Crystal; System; Method; Remark; Shortest distance from the molecule's H to the surface's Ti [Å]; Net Bader charge of the adsorbed molecule [e]
TiN(111) slab with F adatoms filling all the positions that would continue the N sublattice; tetrakis(ethylmethylamido)hafnium adsorbed, 0.93 nm² surface unit cell; r²SCAN+rVV10; crowded by its periodic images; 3.17; 0.07